Computed values

Formula & Symmetry & Theory & max. Γ phonon freq. (computed cell) [1/cm] \\
\hline
zinc-blende boron antimonide & - & PBEsol & 629.8 \\
Sn$_{3}$Sr & Pm-3m, #221 & WC & 146.8 \\
Nb$_{4}$C$_{3}$N & Pm-3m, #221 & MACE-MPA-0 (machine-learned potential) & 544.8 \\
TeMoO$_{6}$ & P4mm, #99 & PET-OMAD-S (machine-learned potential) & 919.8 \\